DFT results

| Crystal | Space group | Method | D(E) averaged from about 0.2 eV below to about 0.2 eV above E_F [states/eV per atom] |
|---|---|---|---|
| cubic Ga1 Mg3 O1 | Pm-3m | vdW-DF2 | 0.287 |